DFT results

crystal & symmetry & functional & rigidity modulus [GPa] & modulus of elasticity [GPa] \\
\hline
Heusler YCu$_2$In & Fm$\bar{3}$m & PBE & 37 & 97 \\
ReRu$_4$B$_5$ & Amm2 & r2SCAN & 190 & 478 \\
spinel copper cobalt sulfide & - & PBE & 39 & 104 \\
Sm$_3$Mg$_3$Ag$_2$In & P$\bar{6}$2m & PBE & 17 & 46 \\